DFT results

B substituting for Si at the Σ9 (221)[1-10] symmetric tilt grain boundary in fluorite CoSi2, most open Si substitutional site, solute coverage 1/1.27 nm⁻² / DFT-r2SCAN (remark: not checked against measurements) / segregation energy from substitutional solution in the CoSi2 bulk (negative when the solute is bound) -0.09 eV